First-principles data

| formula | case | method | remark | result |
|---|---|---|---|---|
| am-Ga2O3 | Ga atom (neighbours O at 1.85, 1.85, 1.87 and 1.88 Å; nearest metal Ga at 2.85 Å; 2.23 Å from the defect) at an O vacancy (charge +2; the missing O was bonded to 3 Ga; nearest metals Ga at 2.2 Å, Ga at 2.5 Å, Ga at 2.5 Å, Ga at 3.0 Å and Ga at 3.6 Å) | DFT (r2SCAN) | such values missed their lab check; a learned potential made the glass | ⁷¹Ga quadrupolar coupling constant C_Q 17.7 MHz; η (EFG) 0.77 |
| amorphous mixed oxide of indium, gallium and zinc in the atomic proportions 3:2:1 | Ga atom (bonded to 4 O; 3.21 Å from the defect) at an O vacancy holding one H (charge +1; as H on metal; the missing O was bonded to 1 In, 1 Ga and 1 Zn; nearest metals Ga at 1.8 Å, Zn at 1.9 Å, In at 2.3 Å, Ga at 3.2 Å and Ga at 3.5 Å) | LAK on r2SCAN geometries | such values missed their lab check; a learned potential made the glass; the sign means little, as η is near 1 | ⁷¹Ga quadrupolar coupling constant C_Q 18.5 MHz |
| amorphous In-Ga oxide (In:Ga = 1:1) | Ga atom (bonded to 4 O; 3.88 Å from the defect) at interstitial H (charge +1; as a hydroxyl; nearest metals In at 2.7 Å, In at 2.7 Å, In at 2.8 Å, Ga at 3.0 Å and Ga at 3.4 Å) | DFT (r2SCAN) | such values missed their lab check; a learned potential made the glass | ⁷¹Ga quadrupolar coupling constant C_Q 12.7 MHz; η (EFG) 0.86 |
| amorphous In-Ga-Zn oxide (In:Ga:Zn = 2:1:2) | Ga atom (bonded to 4 O; to 5 O without the defect; 3.29 Å from the defect) at interstitial H (charge -1; as a hydroxyl; nearest metals Zn at 2.3 Å, Zn at 2.4 Å, In at 2.4 Å, Zn at 2.5 Å and Ga at 3.3 Å) | LAK on r2SCAN geometries | such values missed their lab check; a learned potential made the glass; it may ionize in a larger cell; metals trap two of the electrons, and in HSE06 such forms are almost never as stable as charge +1 | ⁷¹Ga quadrupolar coupling constant C_Q 12.1 MHz |
| amorphous mixed oxide of indium, gallium and zinc in the atomic proportions 1:3:6 | Ga atom (bonded to 4 O; 2.93 Å from the defect) at interstitial H (charge -1; as H on metal; nearest metals Ga at 1.6 Å, Ga at 2.0 Å, Ga at 2.9 Å, In at 3.0 Å and Zn at 3.3 Å) | LAK on r2SCAN geometries | such values missed their lab check; a learned potential made the glass; usually not the lowest form at this charge | ⁷¹Ga quadrupolar coupling constant C_Q -6.6 MHz |
| amorphous In-Ga oxide (In:Ga = 1:5) | Ga atom (bonded to 4 O; to 5 O without the defect; 2.15 Å from the defect) at an O vacancy holding one H (charge +1; as H on metal; the missing O was bonded to 3 Ga; nearest metals Ga at 1.8 Å, Ga at 2.0 Å, Ga at 2.1 Å, Ga at 3.1 Å and Ga at 3.6 Å) | HSE06 on r2SCAN geometries | such values missed their lab check; a learned potential made the glass | ⁷¹Ga quadrupolar coupling constant C_Q -21.2 MHz |
| In-Ga-O in the amorphous phase (In:Ga at. ratio 2:1) | Ga atom (bonded to 5 O at 1.82 to 2.19 Å), defect-free, quenched sample 3 | LAK on r2SCAN geometries | such values missed their lab check; a learned potential made the glass | ⁷¹Ga quadrupolar coupling constant C_Q -26.9 MHz |
| In-Ga-O in the amorphous phase (In:Ga at. ratio 1:2) | Ga atom (bonded to 5 O at 1.86 to 2.05 Å), defect-free, quenched sample 6 | LAK on r2SCAN geometries | such values missed their lab check; a learned potential made the glass | ⁷¹Ga quadrupolar coupling constant C_Q 22.3 MHz |
| amorphous mixed oxide of indium, gallium and zinc in the atomic proportions 2:3:1 | Ga atom (bonded to 5 O at 1.89 to 2.19 Å), defect-free, quenched sample 5 | r2SCAN with semicore states | such values missed their lab check; a learned potential made the glass | ⁷¹Ga quadrupolar coupling constant C_Q -7.8 MHz |
| amorphous mixed oxide of indium, gallium and zinc in the atomic proportions 1:4:1 | Ga atom (bonded to 4 O; 2.82 Å from the defect) at an O vacancy holding two H (charge 0; as two H on metals; the missing O was bonded to 2 Ga and 1 Zn; nearest metals Ga at 1.8 Å, Ga at 2.4 Å, Zn at 2.6 Å, Ga at 3.0 Å and Ga at 3.6 Å) | DFT (r2SCAN) | such values missed their lab check; a learned potential made the glass; includes a lasting rearrangement of the glass | ⁷¹Ga quadrupolar coupling constant C_Q -16.2 MHz; η (EFG) 0.53 |
| Ga-Zn-O in the amorphous phase (Ga:Zn at. ratio 1:1) | Ga atom (bonded to 4 O at 1.83 to 1.90 Å), defect-free, quenched sample 7 | r2SCAN with semicore states | such values missed their lab check; a learned potential made the glass; the sign means little, as η is near 1 | ⁷¹Ga quadrupolar coupling constant C_Q -14.5 MHz |
| amorphous mixed oxide of indium, gallium and zinc in the atomic proportions 2:1:3 | Ga atom (bonded to 4 O at 1.81 to 1.84 Å), defect-free, quenched sample 3 | r2SCAN with semicore states | such values missed their lab check; a learned potential made the glass | ⁷¹Ga quadrupolar coupling constant C_Q 10.6 MHz |
| Ga-Zn-O in the amorphous phase (Ga:Zn at. ratio 5:1) | Ga atom (bonded to 4 O; 3.74 Å from the defect) at an O vacancy (charge +2; the missing O was bonded to 3 Ga; nearest metals Ga at 1.6 Å, Ga at 2.2 Å, Ga at 2.6 Å, Ga at 3.3 Å and Ga at 3.4 Å) | HSE06 on r2SCAN geometries | such values missed their lab check; a learned potential made the glass; includes a lasting rearrangement of the glass | ⁷¹Ga quadrupolar coupling constant C_Q -23.7 MHz |
| Ga-Zn-O in the amorphous phase (Ga:Zn at. ratio 2:1) | Ga atom (bonded to 5 O; to 4 O without the defect; 3.39 Å from the defect) at an O vacancy (charge +2; the missing O was bonded to 2 Ga and 1 Zn; nearest metals Ga at 2.3 Å, Ga at 2.5 Å, Ga at 2.6 Å, Zn at 3.1 Å and Ga at 3.4 Å) | LAK on r2SCAN geometries | such values missed their lab check; a learned potential made the glass | ⁷¹Ga quadrupolar coupling constant C_Q -20.8 MHz |
| In-Ga-O in the amorphous phase (In:Ga at. ratio 3:1) | Ga atom (bonded to 4 O; to 6 O without the defect; 2.04 Å from the defect) at an O vacancy (charge +2; the missing O was bonded to 2 In and 1 Ga; nearest metals Ga at 2.0 Å, In at 2.5 Å, In at 3.0 Å, In at 3.2 Å and Ga at 3.4 Å) | LAK on r2SCAN geometries | such values missed their lab check; a learned potential made the glass; includes a lasting rearrangement of the glass; the sign means little, as η is near 1 | ⁷¹Ga quadrupolar coupling constant C_Q -18.8 MHz |